Calculations on Au6InO8 (space group Fm-3m) with vdW-DF3-opt1 yield an atomic volume of 17 Å3/atom.